First-principles data

tetragonal K₂TlTaSe₄ in I4̄2m, #121, under biaxial strain of -3.6% in the (001) plane, other dimensions fixed | ωB97X | computed VBM–CBM gap 7.31 eV
trigonal Nb₂Mo₂SSe₇ in P3m1, #156 | HSE06 (remark: doubtful: it includes the strain energy of another functional's geometry) | ΔH_f -0.85 eV per atom
cubic ZrMn₄Cu in F4̄3m, #216 | LDA (remark: doubtful: it includes the strain energy of another functional's geometry) | ΔH_f 0.01 eV per atom
Sn2SSeTe2 in R3m | LDA | density of electronic states g(E) within roughly 0.2 eV on either side of the Fermi level 0.703 states/eV per atom
trigonal GaB₂P₂Sb in P3m1, #156 | PBEsol | volume per atom 16.4 Å3/atom
orthorhombic Sn₂HfSiO₈ in Cmmm, #65 | PBEsol | static k value 24.5
tetragonal B₅N₄P in I4̄, #82 | PBEsol | computed VBM–CBM gap 3.00 eV
Mg2Cd5STe6 in R3m | PET-OMat-S (machine-learned potential) | lowest optical-branch frequency at the BZ center (negative for an imaginary mode) 16.38 cm⁻¹